triclinic C₂₄H₂₄MnN₆O₈S₂ in P1̄, #2 by r2SCAN+rVV10 → valence band effective density of states Nv at 300 K 7.7e+19 cm^-3, VB1–VB2 splitting in the spin channel of the VBM 0.43 eV, energy spacing ΔE between the α- and β-spin valence-band tops 0.60 eV
triclinic NaCu₂NpCl₈ in P1̄, #2 by r2SCAN+rVV10 → valence band effective density of states Nv at 300 K 1.5e+20 cm^-3, VB1–VB2 splitting in the spin channel of the VBM 0.15 eV, energy spacing ΔE between the α- and β-spin valence-band tops 0.55 eV